First-principles data

atomic H adsorbed on Ni/Si-terminated NiSi(111) precovered with 1.9 Me-amd per nm², 1.54 nm² cell, Me-amd: N,N'-dimethylacetamidinate | r2SCAN+rVV10//rev-vdW-DF2 (remark: the same calculation in rev-vdW-DF2 missed its lab check on clean surfaces; the search may have missed a lower arrangement of the layer) | ΔE_form, H2(g) reference -0.69 eV
CHCHC on the (211) surface of iridium precovered with 5.5 oxygen atoms per nm², A = 1.09 nm² | optB88-vdW//rev-vdW-DF2 (remark: the same calculation in rev-vdW-DF2 missed its lab check on clean surfaces) | E_form using CH4 gas and H2 gas as references 2.98 eV | adsorption energy penalty vs. the clean surface (positive = weaker binding) 0.73 eV
interstitial In near the a-Al2O3/a-InGaZn4O7 interface, 1.6 Å into the amorphous InGaZn4O7 from interface 2, bonded to 5 O at charge +3, bonded to 4 O + 1 Zn at charge +1, Fermi level at the VBM of amorphous InGaZn4O7, against tetragonal In | r2SCAN meta-GGA (remark: one site in one model; includes a wider rearrangement of the stack; the defect moves or rebonds away from this site; not converged with the cell's size; not checked against measurements) | defect formation energy in charge state +2 -2.09 eV | defect formation energy in charge state +1 -0.73 eV
H interstitial defect in the vicinity of the orthorhombic Hf0.5Zr0.5O2(100)/a-Al2O3 interface, 1.4 Å into the orthorhombic Hf0.5Zr0.5O2 from interface 1, bonded to 1 O + 1 Zr at charge +1, bonded to 2 Hf + 1 Zr at charge -2, Fermi level at the VBM of orthorhombic Hf0.5Zr0.5O2, against H2 molecules | r2SCAN meta-GGA (remark: one site in one model; the H stays a proton, with its electrons on the stack's own atoms; not checked against measurements) | defect formation energy in charge state 0 2.37 eV
CH2OH on the (0001) surface of ruthenium precovered with 11.8 fluorine atoms per nm², A = 1.02 nm² | rev-vdW-DF2 (remark: this method missed its lab check on clean surfaces; the layer rearranges into a higher form than its reference, and a lower one may exist) | formation energy relative to CH4(g), H2O(g) and H2(g) 1.10 eV | adsorption energy penalty vs. the clean surface (positive = weaker binding) 0.32 eV
atomic O adsorbed on Mo(110) precovered with 6.2 I per nm², 1.12 nm² cell | rev-vdW-DF2 (remark: this method missed its lab check on clean surfaces) | E_form using H2O gas and H2 gas as references -1.41 eV | adsorption energy penalty vs. the clean surface (positive = weaker binding) 0.41 eV
Al(CH3)2 on Al-terminated RuAl(100) with 5.6 Cl atoms per nm² preadsorbed, A = 1.07 nm² | rev-vdW-DF2 (remark: this method missed its lab check on clean surfaces; the search may have missed a lower arrangement of the layer) | E_f [reference phases: Al(s), CH4(g), H2(g)] -0.25 eV | adsorption energy penalty vs. the clean surface (positive = weaker binding) -1.10 eV
F on O's site in amorphous In-Ga-Zn oxide (In:Ga:Zn = 3:1:2), mean over sites, Fermi level at the conduction band minimum, against ½F2 and ½O2 | DD-PBE0 (remark: a learned potential made the glass; not checked against measurements; some sites trap no further electrons) | formation energy in charge state +1 -0.76 eV
interstitial O near the interface of amorphous HfO2 on monolayer WSe2, 6.8 Å into the amorphous HfO2 from interface 2, bonded to 3 Hf at charge 0, bonded to 3 Hf at charge -2, Fermi level at the VBM of monolayer WSe2, against O2 molecules | HSE06+D3(BJ) (remark: one site in one model; the defect moves or rebonds away from this site; not checked against measurements) | defect formation energy in charge state 0 0.71 eV
CH2OH on the (111) surface of rhodium precovered with 11.9 oxygen atoms per nm², A = 1.01 nm² | optB88-vdW//rev-vdW-DF2 (remark: the same calculation in rev-vdW-DF2 missed its lab check on clean surfaces; the layer rearranges into a higher form than its reference, and a lower one may exist) | formation energy relative to CH4(g), H2O(g) and H2(g) 1.20 eV | adsorption energy penalty vs. the clean surface (positive = weaker binding) 0.33 eV
Ga_As near the interface of pseudomorphic In0.5Ga0.5As on InP(001), 1.0 Å into the In0.5Ga0.5As from interface 1, at a site bonded to 1 Ga + 3 In, Fermi level at the VBM of In0.5Ga0.5As, against α-Ga and grey As | HSE06 hybrid DFT (remark: one site in one model; not converged with the cell's size; a hybrid's energy for a metal is a doubtful reference; not checked against measurements) | defect formation energy in charge state +2 2.57 eV | defect formation energy in charge state +1 2.27 eV | defect formation energy in charge state 0 2.17 eV
Pt(CH3)3Cp adsorbed on Pt(111) | optB88-vdW//rev-vdW-DF2 (remark: the same calculation in rev-vdW-DF2 missed its lab check) | formation energy (against Pt(CH3)3Cp(g)) -1.28 eV | E_f [reference phases: Pt(s), CH4(g), H2(g)] 8.02 eV
N on O's site near the interface of amorphous Al2O3 on amorphous InGaZnO4, 0.6 Å into the amorphous InGaZnO4 from interface 2, at a site bonded to 1 Al + 1 Ga + 1 In, Fermi level at the VBM of amorphous InGaZnO4, against N2 molecules and O2 molecules | HISS (remark: one site in one model; includes a wider rearrangement of the stack; not converged with the cell's size; an unsure charge correction; its depth differs with its charge; not checked against measurements) | defect formation energy in charge state +5 -6.23 eV | defect formation energy in charge state +4 -4.00 eV
Hf on Si's site near the interface of monoclinic HfO2(001) on amorphous SiO2, 6.3 Å into the amorphous SiO2 from interface 2, at a site bonded to 4 O, Fermi level at the VBM of monoclinic HfO2, against hcp Hf and Si | HSE06 hybrid DFT (remark: one site in one model; a hybrid's energy for a metal is a doubtful reference; not checked against measurements) | defect formation energy in charge state 0 -0.78 eV
Al(CH3)2 on Al/Co-terminated CoAl(110) with 6.6 preadsorbed CO per nm², A = 0.91 nm² | optB88-vdW//rev-vdW-DF2 (remark: the same calculation in rev-vdW-DF2 missed its lab check on clean surfaces) | E_f [reference phases: Al(s), CH4(g), H2(g)] -0.39 eV